Computed values

DFT-PBEsol run on IrNi5Zn6 (Cmmm, No. 65), (010) slab, 12.2 Å thick finished: surface energy = 1.8 J/m²
PET-OMAD-S (machine-learned potential) run on Zr6InC (R-3), (11-20) surface, 4.3 Å film finished: surface energy = 1.6 J/m²
DFT-r2SCAN run on RuRh2Pt6 (C2/m, No. 12), (001) slab, 7.8 Å thick finished: surface energy = 2.5 J/m²
DFT-PBEsol run on MgIn8 (I4/mmm, No. 139), (001) slab, 9.8 Å thick (remark: doubtful) finished: surface energy = 0.4 J/m²
DFT-r2SCAN run on BeZn2STe2 (P63mc), (10-10) surface, 3.5 Å film finished: surface energy = 0.2 J/m²
DFT-PBEsol run on Zr3VIn2C2 (P3m1), (11-20) surface, 8.1 Å film finished: surface energy = 2.1 J/m²
MACE-MPA-0 (machine-learned potential) run on CaMgCu (Pbcm, No. 57), (100) slab, 11.4 Å thick finished: surface energy = 0.6 J/m²
PET-OMat-S (machine-learned potential) run on NbAu2 (P6/mmm, No. 191), (11-20) slab, 6.9 Å thick finished: surface energy = 1.6 J/m²
r2SCAN+SOC run on SrHfP2 (R3m, No. 160), (11-20) slab, 11.5 Å thick (remark: doubtful: it includes the strain energy of another functional's geometry) finished: surface energy = 1.0 J/m²
EAM (force field) run on Ta3W2Mo (P2/m), (100) surface, 5.6 Å film finished: surface energy = 2.8 J/m²
DFT-r2SCAN run on Sr4PbS5 (I4/m, No. 87), (110) slab, 13.3 Å thick finished: surface energy = 0.7 J/m²
DFT-HSE06 run on Mg5Pd4Sn (P4/mmm), (110) surface, 4.4 Å film (remark: doubtful: it includes the strain energy of another functional's geometry) finished: surface energy = 1.0 J/m²
DFT-r2SCAN run on In2S2Se (C2/c, No. 15), (001) slab, 8.9 Å thick finished: surface energy = 0.0 J/m²
DFT (LDA) run on Mg2GaGe (P2_1/m, No. 11), (010) slab, 7.9 Å thick (remark: doubtful: it includes the strain energy of another functional's geometry) finished: surface energy = 0.9 J/m²
HSEsol run on HfZr4C4N (I4/mmm, No. 139), (110) slab, 4.6 Å thick (remark: doubtful: it includes the strain energy of another functional's geometry) finished: surface energy = 2.0 J/m²
DFT-HSE06 run on VCr3 (Cmcm), (001) surface, 8.1 Å film (remark: doubtful: it includes the strain energy of another functional's geometry) finished: surface energy = 3.6 J/m²